PET-OMat-S (machine-learned potential) run on orthorhombic FeCoPdMn (space group Pmmm) finished: energy of formation = 0.00 eV/atom
DFT (LDA) run on tetragonal KLaSn2O6 (space group P4/mmm) (remark: doubtful: it includes the strain energy of another functional's geometry) finished: energy of formation = -2.34 eV/atom
DFT-PBE run on trigonal GaAlN2 (space group P3m1) finished: energy of formation = -0.90 eV/atom
DFT-PBEsol run on monoclinic TaAsO (space group C2/m) finished: energy of formation = -1.17 eV/atom
PBE+D3(BJ) run on tetragonal Hg5S2Se2Te (space group I-4m2) finished: energy of formation = -0.19 eV/atom
MACE-MPA-0 (machine-learned potential) run on monoclinic TaW3Si8 (space group C2/m) finished: energy of formation = -0.37 eV/atom
DFT-r2SCAN run on cubic Pb2ZrTiO6 (space group Fm-3m) finished: energy of formation = -2.59 eV/atom
MACE-MPA-0 (machine-learned potential) run on tetragonal Sn4SeTe3 (space group P4/mmm) finished: energy of formation = -0.33 eV/atom
rev-vdW-DF2 run on tetragonal Ge2OS (space group P-4m2) finished: energy of formation = -0.39 eV/atom
DFT-PBEsol run on hexagonal RbGe2AsBr2 (space group P-6m2) finished: energy of formation = -0.60 eV/atom
rVV10 run on zincblende MgS (remark: doubtful: it includes the strain energy of another functional's geometry) finished: energy of formation = -1.60 eV/atom; vs experiment: MgS (rock salt, Fm-3m): formation enthalpy = -346 kJ/mol
MACE-MPA-0 (machine-learned potential) run on K2ClBr (space group P4/mmm) finished: energy of formation = -1.90 eV/atom
PET-OMAD-S (machine-learned potential) run on W4AlC3 (space group P63/mmc) finished: energy of formation = 0.09 eV/atom
DFT-PBEsol run on HfSiO4 (space group F-43m) finished: energy of formation = -3.12 eV/atom; vs experiment: HfSiO4 (hafnon (zircon structure), I41/amd): formation enthalpy = -2050.6 kJ/mol (298 K, drop solution calorimetry)
DFT-PBE run on cubic PbCaZrNbO6 (space group F-43m) finished: energy of formation = -2.53 eV/atom
DFT-r2SCAN run on orthorhombic W2GeSiO8 (space group Imm2) finished: energy of formation = -2.05 eV/atom